Calculated properties

formula; symmetry; case; method; remark; result; experimental value
ZrSi3C3Sn; P3m1; -; GGA-PBE; -; density of states within about 0.2 eV of the Fermi level 0.278 states/eV per atom; -
Si4 Ti2 V1 Zr1; #25; -; revTPSS; doubtful: it includes the strain energy of another functional's geometry; energy of formation -0.56 eV/atom; -
Cd2 Zr1; #139; fixed ZrAg₂ cell; LDA+SOC; -; "density of states within about 0.2 eV of the Fermi level 1.150 states/eV per atom; mean Fermi velocity 3.041 10⁵ m/s"; -
CdHgZnSe3; Cm; -; PET-OMAD-S (machine-learned potential); -; "shear modulus (Hill average) 18.33 GPa; Young's modulus (Hill average) 49.46 GPa; Poisson's ratio (Hill average) 0.349; longitudinal speed of sound in a polycrystal 3.490 km/s; transverse speed of sound in a polycrystal 1.681 km/s; elastic Debye temperature 189.3 K"; -
yttrium orthoaluminate perovskite; -; -; GGA-PBEsol; -; energy of formation -3.47 eV/atom; formation enthalpy = -1813.4 kJ/mol (perovskite, 298 K)
Ag2 Fe1 Mn1 O3; #19; -; PBE+U; -; largest spin moment on one atom 4.550 μB; -
C3 Ge1 Si3 Sn1; #156; +1% biaxial strain parallel to (0001); rev-vdW-DF2; -; "lattice constant a 3.250 Å; lattice constant c 25.36 Å; density 4.462 g/cm³; mean distance to the nearest neighbour 2.007 Å; shortest distance from Sn to its first shell of neighbours 2.057 Å; longest distance from Sn to its first shell of neighbours 2.274 Å"; -
Mg2 S1 Se3 Zn2; #156; -1% biaxial strain parallel to (0001); PBE0@PBE; -; calculated band gap 3.66 eV; -
Na2Si2O5; Ccc2; -; HSE06@PBE; -; calculated smallest direct gap 6.188 eV; -
α-MoB2; P6/mmm; -; PET-OMat-S (machine-learned potential); -; energy relative to the P63/mmc structure 142.1 meV/atom; -
As2 Mn1 V3; #6; -; GGA-PBE; -; energy of formation -0.30 eV/atom; -
Al4 As5 Ga1; #160; +1.2% [0001] uniaxial strain; LDA; -; calculated smallest direct gap 1.277 eV; -